First-principles data

Calculations on the (0001) surface of Mg2P7Br (P-31m) with r2SCAN yield a surface energy γ of 0.01 J m-2.
With r2SCAN, we obtain for BeCu₂Mg₃(3 1 1) surface (Fd3̄m, cubic) a surface energy γ of 1.33 J m-2.
Calculations on the (311) surface of AgScBr4 (Cmmm) with r2SCAN (remark: perhaps lowered by a distortion) yield a surface energy γ of 0.13 J m-2.
Calculations on the (101) surface of Cs2NaYBr6 (I4/m) with r2SCAN yield a surface energy γ of 0.20 J m-2.
Calculations on Ba₂GaGeN(1 0 0) surface (P2₁/m, monoclinic) with r2SCAN+rVV10 yield a surface energy γ of 0.52 J m-2.
With r2SCAN+rVV10, we obtain for the (001) surface of Y5Ge4Se14 (P-1) a surface energy γ of 0.14 J m-2.
Calculations on the (111) surface of Mg22SnTe24 (P-42m) with r2SCAN+rVV10 (remark: may be polar) yield a surface energy γ of 0.52 J m-2.
With r2SCAN, we obtain for the (33-1) surface of high-temperature YBO3 (C2/c) a surface energy γ of 0.76 J m-2.
With r2SCAN, we obtain for GaMn₂Ni₃(1 0 1) surface (I4/mmm, tetragonal) a surface energy γ of 2.07 J m-2.
Calculations on CoNaO₄Ti(0 1 1) surface (P1̄, triclinic) (no spin) with r2SCAN yield a surface energy γ of 1.07 J m-2.
Calculations on FOY(0 0 1) surface (Pnma, orthorhombic) with r2SCAN yield a surface energy γ of 1.06 J m-2.
With r2SCAN, we obtain for Ga₅IrTi(1 1 2) surface (P4/mmm, tetragonal) a surface energy γ of 0.90 J m-2.
Calculations on AlRu₃(112̄0) surface (P6₃/mmc, hexagonal) with r2SCAN yield a surface energy γ of 2.31 J m-2.
Calculations on Al₄Ge₆La₇(0 1 0) surface (Cmmm, orthorhombic) with r2SCAN yield a surface energy γ of 0.66 J m-2.
With r2SCAN, we obtain for Au₂CuZr₆(0 1 0) surface (Fmmm, orthorhombic) a surface energy γ of 1.71 J m-2.
Calculations on Al₄Cd₂Cr₃Te₁₂(101̄2) surface (P3̄m1, trigonal) with r2SCAN+rVV10 (remark: perhaps lowered by a distortion) yield a surface energy γ of 0.57 J m-2.